First-principles data

## ordered Cd0.5Hg0.5Te [P3m1]
GGA-PBEsol results
bulk elastic modulus: 42 GPa

## BrCaPSr [P4/mmm]
GGA-PBEsol results
bulk elastic modulus: 42 GPa

## Si3P4 [P63]
GGA-PBE results
bulk elastic modulus: 73 GPa

## ordered Nb0.5Ta0.5N [P-3m1]
PET-OMat-S (machine-learned potential) results
bulk elastic modulus: 310 GPa